With TASK, we obtain for oxygen vacancy (V_O) close to the interface between amorphous HfO2 and amorphous InGa3Zn2O8 (2.0 Å into the amorphous HfO2 from interface 1) (remark: one site in one model; one charge is only metastable; includes a wider rearrangement of the stack; a lower structure may be missing; the same calculation in HSE06 missed its lab check) a (+2/+1) charge transition level above the VBM of amorphous InGa3Zn2O8 of 5.76 eV and a (+2/0) charge transition level above the VBM of amorphous InGa3Zn2O8 of 4.57 eV. With HSE06, we obtain for interstitial oxygen near the interface between amorphous Al2O3 and the underlying amorphous InGa3Zn2O8 (0.2 Å into the amorphous Al2O3 from interface 1, bonded to 1 Ga + 1 O at charge +1, bonded to 2 Ga + 1 Zn at charge -2) (remark: one site in one model; its depth differs with its charge; this method missed its lab check) a (0/-2) charge transition level above the VBM of amorphous InGa3Zn2O8 of 2.22 eV, a thermodynamic transition level (0/-2), energy below the conduction band minimum of amorphous InGa3Zn2O8 of 0.64 eV, a (0/-2) charge transition level above the VBM of amorphous Al2O3 of 1.96 eV and a thermodynamic transition level (0/-2), energy below the conduction band minimum of amorphous Al2O3 of 3.48 eV.